First-principles data

Task: estimate the r2SCAN+rVV10 result for Bi₃MgO₆ (#148).
Answer: net magnetic moment 0.10 μB/atom

Task: estimate the DFT-r2SCAN result for Zr₂MoPd (#123).
Answer: net magnetic moment 0.00 μB/atom

Q: What does r2SCAN+rVV10 give for CuHg₂AlTe₄ (#121)?
A: The net magnetic moment is 0.00 μB/atom.

Task: estimate the DFT-r2SCAN result for Ti₂Bi (#139).
Answer: net magnetic moment 0.00 μB/atom